Calculated properties

compound; symmetry; method; result
Rb2Sc2In2O7; P-31m; DFT-r2SCAN; "mean Bader basin volume (Rb) 22.7 Å³; mean Bader basin volume (Sc) 8.4 Å³; mean Bader basin volume (In) 14.1 Å³; mean Bader basin volume (O) 15.1 Å³"
Eu2YTaO6; P21/c; DFT-r2SCAN; "mean Bader basin volume (Eu) 17.6 Å³; mean Bader basin volume (Y) 12.1 Å³; mean Bader basin volume (Ta) 9.1 Å³; mean Bader basin volume (O) 13.8 Å³"
W3Ir5; Cmmm; DFT-r2SCAN; "mean Bader basin volume (W) 12.7 Å³; mean Bader basin volume (Ir) 15.9 Å³"
Ba12Pt5In; C2/m; r²SCAN+rVV10; "mean Bader basin volume (Ba) 46.3 Å³; mean Bader basin volume (Pt) 43.8 Å³; mean Bader basin volume (In) 64.3 Å³"
RbEuBeF6; P2_1/m; DFT-r2SCAN; "mean Bader basin volume (Rb) 24.6 Å³; mean Bader basin volume (Eu) 14.1 Å³; mean Bader basin volume (Be) 1.3 Å³; mean Bader basin volume (F) 14.7 Å³"
Rb3CeF6; Fm-3m; r²SCAN+U; "mean Bader basin volume (Rb) 29.9 Å³; mean Bader basin volume (Ce) 18.0 Å³; mean Bader basin volume (F) 20.8 Å³"
platinum monoboride; I4/mmm; DFT-r2SCAN; "mean Bader basin volume (Pt) 20.0 Å³; mean Bader basin volume (B) 7.3 Å³"
Rb6Si10O23; P-62m; DFT-r2SCAN; "mean Bader basin volume (Rb) 28.5 Å³; mean Bader basin volume (Si) 2.8 Å³; mean Bader basin volume (O) 19.0 Å³"
Sr7Al13; P-3m1; DFT-r2SCAN; "mean Bader basin volume (Sr) 20.5 Å³; mean Bader basin volume (Al) 27.0 Å³"
C18H38Cl4CrO4Zn2; P-1; r²SCAN+rVV10; "mean Bader basin volume (Cr) 10.9 Å³; mean Bader basin volume (Zn) 13.9 Å³; mean Bader basin volume (H) 6.7 Å³; mean Bader basin volume (C) 8.9 Å³; mean Bader basin volume (O) 11.5 Å³; mean Bader basin volume (Cl) 29.2 Å³"
KYZnSe3; Cmcm; r²SCAN+rVV10; "mean Bader basin volume (K) 21.5 Å³; mean Bader basin volume (Y) 14.9 Å³; mean Bader basin volume (Zn) 14.1 Å³; mean Bader basin volume (Se) 36.7 Å³"
Zr2NbIn; P4/mmm; DFT-r2SCAN; "mean Bader basin volume (Zr) 17.8 Å³; mean Bader basin volume (Nb) 23.2 Å³; mean Bader basin volume (In) 26.5 Å³"
BaSr3Mg2; P4/mmm; DFT-r2SCAN; "mean Bader basin volume (Ba) 55.8 Å³; mean Bader basin volume (Sr) 34.8 Å³; mean Bader basin volume (Mg) 55.1 Å³"
CaAg4Ga2; P4_2/mnm; DFT-r2SCAN; "mean Bader basin volume (Ca) 14.9 Å³; mean Bader basin volume (Ag) 20.7 Å³; mean Bader basin volume (Ga) 18.9 Å³"
KBiCuCl5; C2/c; r²SCAN+rVV10; "mean Bader basin volume (K) 22.3 Å³; mean Bader basin volume (Bi) 20.7 Å³; mean Bader basin volume (Cu) 15.0 Å³; mean Bader basin volume (Cl) 33.1 Å³"
Pt3Cu2Zn; P-3m1; DFT-r2SCAN; "mean Bader basin volume (Pt) 17.4 Å³; mean Bader basin volume (Cu) 9.9 Å³; mean Bader basin volume (Zn) 9.6 Å³"
ScZr2Te4; C2/m; r²SCAN+rVV10; "mean Bader basin volume (Sc) 11.9 Å³; mean Bader basin volume (Zr) 16.3 Å³; mean Bader basin volume (Te) 37.0 Å³"
La2CoPd3Ge4; P4mm; DFT-r2SCAN; "mean Bader basin volume (La) 21.1 Å³; mean Bader basin volume (Co) 14.6 Å³; mean Bader basin volume (Pd) 19.7 Å³; mean Bader basin volume (Ge) 17.7 Å³"
Ag3GeBr2F6; C2/m; DFT-r2SCAN; "mean Bader basin volume (Ag) 18.7 Å³; mean Bader basin volume (Ge) 5.5 Å³; mean Bader basin volume (Br) 28.0 Å³; mean Bader basin volume (F) 14.0 Å³"
La2Cu3InSn4; P-4m2; DFT-r2SCAN; "mean Bader basin volume (La) 24.2 Å³; mean Bader basin volume (Cu) 17.3 Å³; mean Bader basin volume (In) 23.1 Å³; mean Bader basin volume (Sn) 26.4 Å³"
Ir2SnSi2; I4/mmm; DFT-r2SCAN; "mean Bader basin volume (Ir) 23.9 Å³; mean Bader basin volume (Sn) 19.4 Å³; mean Bader basin volume (Si) 7.3 Å³"
Fe2Pd8Ge; C2/m; DFT-r2SCAN; "mean Bader basin volume (Fe) 10.6 Å³; mean Bader basin volume (Pd) 15.7 Å³; mean Bader basin volume (Ge) 13.4 Å³"
CaPd9Bi2; P4/mmm; DFT-r2SCAN; "mean Bader basin volume (Ca) 11.4 Å³; mean Bader basin volume (Pd) 17.5 Å³; mean Bader basin volume (Bi) 18.5 Å³"
Nb2W3; I4/mmm; DFT-r2SCAN; "mean Bader basin volume (Nb) 14.2 Å³; mean Bader basin volume (W) 18.3 Å³"
Sc6CoAs2; P-62m; DFT-r2SCAN; "mean Bader basin volume (Sc) 13.4 Å³; mean Bader basin volume (Co) 33.4 Å³; mean Bader basin volume (As) 31.7 Å³"
SrAg2GaS4; I-42m; DFT-r2SCAN; "mean Bader basin volume (Ag) 20.4 Å³; mean Bader basin volume (Sr) 18.7 Å³; mean Bader basin volume (Ga) 11.9 Å³; mean Bader basin volume (S) 25.7 Å³"
Na2Ca3PaS6; C2/m; DFT-r2SCAN; "mean Bader basin volume (Na) 9.1 Å³; mean Bader basin volume (Ca) 13.4 Å³; mean Bader basin volume (Pa) 20.4 Å³; mean Bader basin volume (S) 33.1 Å³"
C14H12Br2O6Zn; C2/c; r²SCAN+rVV10; "mean Bader basin volume (Zn) 10.2 Å³; mean Bader basin volume (H) 4.7 Å³; mean Bader basin volume (C) 10.3 Å³; mean Bader basin volume (O) 15.5 Å³; mean Bader basin volume (Br) 36.0 Å³"
K3Pt2O4; Cmcm; DFT-r2SCAN; "mean Bader basin volume (K) 19.7 Å³; mean Bader basin volume (Pt) 22.5 Å³; mean Bader basin volume (O) 14.3 Å³"
palladium diarsenide; C2/c; DFT-r2SCAN; "mean Bader basin volume (Pd) 19.7 Å³; mean Bader basin volume (As) 20.0 Å³"
CaPuGe2O7; C2; r²SCAN+U; "mean Bader basin volume (Ca) 12.7 Å³; mean Bader basin volume (Pu) 16.9 Å³; mean Bader basin volume (Ge) 7.8 Å³; mean Bader basin volume (O) 16.3 Å³"
C6H4ClIO2S; P2_1/c; r²SCAN+rVV10; "mean Bader basin volume (C) 11.1 Å³; mean Bader basin volume (H) 6.5 Å³; mean Bader basin volume (O) 17.8 Å³; mean Bader basin volume (S) 6.8 Å³; mean Bader basin volume (I) 42.2 Å³; mean Bader basin volume (Cl) 28.7 Å³"